Computed values

Within rev-vdW-DF2, the band of the symmetric N-C stretch of CH3 bonded to N (one mode per cell) at the reacting site after the step O-H* + SiMe3(NMe2) → O-SiMe2(NMe2)* + CH4 on amorphous SiO$_2$ with 4.1 OH/nm² (cell covering 1.5 square nanometres) (remark: such values missed their lab check in r2SCAN+rVV10; one small patch, and a learned potential made the glass; the product may have lower forms) is found to have a harmonic frequency ω of 912 cm-1.